Computed values

According to TM, Cs4Au2AsP (Amm2, no. 38) has an electron effective mass of 0.36 electron masses.

At the LDA level, C5H5Cl3Hf (P21/m) (at 1.5 GPa) shows an electron effective mass of 2.17 electron masses.

At the r2SCAN+D4 level, C5H4N2O3Se2 (P-1, no. 2) shows an electron effective mass of 2.83 electron masses.

At the r2SCAN+D3(BJ) level, C7H8O2Te (P-1, no. 2) (under 2 GPa pressure) shows an electron effective mass of 1.73 electron masses.